DFT results

β-Si3N4(0001) surface terminated with 6.0 NH2 and 6.0 NH per nm², band of the torsion of NH2 bonded to N (mixed with the skeletal bend at Mo bonded to four F and two N; one mode per cell) at the reacting site after the step N-MoF5* + N2H4 → N-MoF4(NHNH2)* + HF (earlier: MoF6 binds at N-H and loses F as HF; one surface proton had also moved), in-plane cell area of 1.5 nm² / r2SCAN+rVV10 (remark: not checked against measurements; the product may have lower forms; less sure, as it couples to atoms that were held) / infrared intensity (per cell, field normal to the surface): 0.7 km/mol
gas-phase dissociative ionization e⁻ + Sb(iPr)Cl2 → SbCl2⁺ + iPr + 2 e⁻ / B2GP-PLYP-D3(BJ)//ωB97X-D3(BJ) (remark: not checked against measurements) / thermochemical threshold energy at 0 K: 10.56 eV